formula	symmetry	method	bulk modulus B [GPa]
orthorhombic Ga2Al2Ti2Lu	Imm2	PET-OMAD-S (machine-learned potential)	91
tetragonal La2SbTe	P4/mmm	GGA-PBEsol	61
monoclinic Cd4Se2STe	Pm	Stillinger-Weber (force field)	52
cubic AlCuGe	F-43m	DFT-LDA	98
monoclinic pentalithium aluminate	P2/m	SevenNet-l3i5 (machine-learned potential)	105
ZrTi3Pd2	Amm2	GGA-PBEsol	148
tetragonal GaZr2Sb3	P-4m2	GGA-PBEsol	102
orthorhombic ordered Mg0.5Cd0.5O	Pmmn	PET-OMAD-S (machine-learned potential)	142